DFT results

CH2C(NH2)NH2 adsorbed on Ni/Si-terminated NiSi(111) by r2SCAN+rVV10//rev-vdW-DF2 (remark: the same calculation in rev-vdW-DF2 missed its lab check on binding energies) => harmonic free energy of adsorption at 10 Pa (200 °C) -1.16 eV, harmonic free energy of adsorption at 10 Pa (300 °C) -0.88 eV, harmonic free energy of adsorption at 10 Pa (400 °C) -0.59 eV
a free-standing (111) film of 5 cation layers cut from polar orthorhombic (Pca21) HfO2, polar axis c, with 3 H2O taken up on each face per 45 Å² cell by r2SCAN+rVV10 (remark: not checked against measurements) => spacing between cation layers 1 and 2 (counted from the polarization's positive face) 2.978 Å, spacing between cation layers 2 and 3 (counted from the polarization's positive face) 2.964 Å, spacing between cation layers 3 and 4 (counted from the polarization's positive face) 2.959 Å, spacing between cation layers 4 and 5 (counted from the polarization's positive face) 2.951 Å
rutile (titania), Ir incorporated on the Ti sublattice (Ir_Ti) by r2SCAN with HSE06 band edges (remark: such peaks were too low in GaN) => emission peak if radiative (hole capture at charge -1) 1.29 eV
alpha-quartz SiO2 (P3221), As on Si's site next to interstitial O, charge 0, C1 symmetry, atom: the defect's O, with 1 As and 3 O as neighbours by HSE06 at r2SCAN's lattice => single-atom (Einstein) wavenumber (stiffest axis, with all other atoms held) 706 cm-1
H2* → 2 H* on CO-precovered Mo(110) (12.5 CO/nm²), surface cell area 1.12 nm² by harmonic transition-state theory on RPBE//rev-vdW-DF2 => log10 of the forward rate constant in s⁻¹ (200 °C) -2.8, log10 of the forward rate constant in s⁻¹ (300 °C) -0.7, log10 of the forward rate constant in s⁻¹ (400 °C) 0.8, log10 of the backward rate constant in s⁻¹ (300 °C, per site at unit coverages) 3.7, log10 of the reaction probability per collision from the gas (300 °C, if the layer doesn't block it) -12.6
ruthenium metal (Ru) (P6_3/mmc), H atoms randomly occupying interstitial sites, 3.1 defects per 100 lattice sites by DFT (PBEsol) => shortest distance from H to the nearest H 2.20 Å, shortest distance from H to the nearest Ru 1.89 Å, shortest distance from Ru to the nearest Ru 2.57 Å
NH2/NH-terminated β-Si3N4(0001) (6.0 NH2/nm², 6.0 NH/nm²), etch step (*N)2(*NH)Si(OCH3) + HF(g) → (*N)2(*NH)SiF + CH3OH(g) (HF replacing OCH3), 1.50 nm² surface cell by r2SCAN+rVV10 => length of the new Si-F bond in the product 1.61 Å
H_i defect in amorphous In-Ga-Zn oxide, cation ratio In:Ga:Zn = 2:1:2, simulation cell of 161 atoms, sample ID 1, Fermi level at the conduction band bottom, energies vs. ½H2 by DD-PBE0 (remark: a learned potential made the glass; not checked against measurements) => formation energy at the most stable site (charge +1) -0.71 eV, formation energy at the most stable site (charge -1, counting only the hydride at -1) 0.73 eV